DFT results

- diamond cubic Si (Fd-3m), interstitial Y, charge 0, spin 3/2, about Td symmetry, nucleus: Si with 4 Si at 2.33 to 2.50 Å and 1 Y at 2.84 Å, 2.84 Å from the atom with the most spin, mean of 6 alike: HSE (remark: the ground state is unsure; probably depends on the cell's size; the isotropic part lacks core polarization) ²⁹Si HFC Axx (principal value of smallest magnitude) 2.85 MHz, middle principal silicon-29 HFC value by magnitude 3.36 MHz, ²⁹Si principal hyperfine coupling constant of largest magnitude -5.06 MHz